Task: estimate the r²SCAN result for ZnTe containing 10^19.4 Li atoms/cm³, grown at 800 °C and anion richness 1 (0 = anion-poor, 1 = anion-rich) (remark: in holes, at the solubility limit).
Answer: log₁₀(doping limit/cm⁻³) 20.32

Task: estimate the HSE06 result for NbRuBi (I4mm).
Answer: theoretical electronic band gap 0.00 eV

Q: What does r2SCAN give for the H_i defect in LuNi2B2C (I4/mmm)?
A: The interstitial hydrogen binding energy is -0.69 eV, the volume change on inserting one H atom is 3.3 Å^3 and the change in total magnetization of the cell upon insertion of one H atom is 0.00 μB.

Task: estimate the r2SCAN result for Co2Ni3Al4 (C2/m).
Answer: ρ 6.36 g/cm³, energy above the lowest-energy combination of other phases 17 meV/atom, energy of cohesion 4.75 eV atom⁻¹ and D(EF) 0.38 per eV per atom

Task: estimate the r2SCAN result for ordered Mg0.8Zn0.2O (I4/m).
Answer: mean atomic volume 9.4 A^3/atom

Task: estimate the r2SCAN result for RbBi2F7 (P-42_1m) (spin polarization neglected).
Answer: ρ 6.02 g/cm³ and energy of cohesion 3.82 eV atom⁻¹

Task: estimate the r2SCAN result for rock-salt TlBr.
Answer: shear elastic modulus 6 GPa and Young modulus 18 GPa
When TlBr (Pm-3m) is measured, the shear modulus is 8.8 GPa and the Young's modulus is 23 GPa.

Q: What does r²SCAN give for GaAs with 32% AlAs, doped with 10^17.4 cm⁻³ Be, grown at 700 °C with anion share 0.5?
A: The decimal logarithm of the hole number density per cubic centimetre is 17.35 and the dopant supersaturation is -1.00 eV.

Q: What does r²SCAN+rVV10 give for Cs2Cu4O3 (C2/m)?
A: The net magnetization is 0.00 Bohr magnetons per atom.

Task: estimate the PBEsol result for structure no. 014267 of silicon in the +2 charge state, with addition of 2 oxygen and 1 sulfur and removal of 1 silicon atom(s).
Answer: energy relative to the starting structure -0.91 eV

Task: estimate the r2SCAN result for Zr2Pb2C (P-3m1).
Answer: formation energy per atom -0.50 eV atom⁻¹

Task: estimate the PBEsol result for LaCuBiAs (P4/nmm).
Answer: theoretical electronic band gap 0.00 eV

Task: estimate the r2SCAN result for La2MgAl2S7 (P2_1).
Answer: mean atomic volume 24.4 A^3/atom

Q: What does PBEsol give for HfO2: polar orthorhombic HfO2 with 3 O removed, in charge state +2, structure 56c3ee?
A: The energy relative to the starting structure is 0.40 eV.

Q: What does rev-vdW-DF2 give for SnBr2F2 (I4/mmm)?
A: The theoretical electronic band gap is 1.29 eV.

Q: What does r2SCAN give for CeCoC2 (Amm2)?
A: The ρ is 7.27 g/cm³, the energy above the lowest-energy combination of other phases is 10 meV/atom, the energy of cohesion is 6.30 eV atom⁻¹ and the D(EF) is 0.33 per eV per atom.